First-principles data

Compound, Case, Theory, Remark, Result
reaction Al(CH₃CH(CH₂)CH₃)2(EtCp)* → Al(CH₃CH(CH₂)CH₃)(EtCp)* + CH₃CH(CH₂)CH₃* on Al-terminated NiAl(100), -, RPBE//rev-vdW-DF2, "this method puts whole depositions too far uphill; a bond is so stretched that an adsorbate may be little more than its pieces; an adsorbate's ring lies on the surface, and has nearly left its metal", "energy change of the surface reaction, each species adsorbed on its own -0.87 eV"
HCOOH* → HCOO* + H* on acac-precovered Ir(111) (1.9 acac/nm²), "1.61 nm² cell, acac: acetylacetonate", r2SCAN+rVV10//rev-vdW-DF2, not checked against measurements, "energy change of the surface reaction, each species adsorbed on its own -0.84 eV"
Ge(111) surface covered with adsorbed hydrogen, "reaction Si(SiH3)4(g) + H* → Si(SiH3)3* + SiH4(g) (exchange with a surface group; the two bonds swap partners) at a surface Ge atom, surface cell area 1.25 nm²", r2SCAN+rVV10, not checked against measurements, reaction energy from separated reactants to separated products -0.53 eV
elementary step HI* → H* + I* on the Si-terminated Mo3Si(110) surface bearing 6.7 pre-adsorbed I per nm², 1.35 nm² surface supercell, rev-vdW-DF2, not checked against measurements, "energy change of the surface reaction, each species adsorbed on its own -0.22 eV"